hexagonal La2O3, nitrogen-aluminum pair (NO–AlLa) by DFT-r2SCAN (remark: Al_La–N_O(+5) may not be converged; the host may rearrange around N_O(+5); N_O(+5) may not be converged) -> E_bind for Al(La)⁰ + N(O)⁵⁺ → (Al(La)–N(O))⁵⁺ (positive if bound) 1.57 eV